The (Ca(Hf)–Ca(Hf)) defect complex in monoclinic HfO2 (P21/c) was studied in HSE (remark: the host may rearrange around Ca_Hf–Ca_Hf(0); shallow levels aren't counted), where its highest stable charge state equals 0 e.